Simulation summary

According to r2SCAN+U+rVV10, InTiI4 in C2/m has a formation energy of -0.8 eV/atom.